Compound & Case & Method & Remark & C_Q (e²qQ/h) of ⁶⁷Zn [MHz] \\
\hline
amorphous phase of InGaZnO₄ (270 K/ps quench) & Zn atom (bonded to 4 O; 2.86 Å from the defect) at an O vacancy (charge 0; the missing O was bonded to 2 In and 1 Ga; nearest metals Ga at 1.7 Å, In at 2.0 Å, In at 2.5 Å, Zn at 2.9 Å and In at 3.0 Å) & LAK on r²SCAN geometries & such values missed their lab check; a learned potential made the glass & 24.6 \\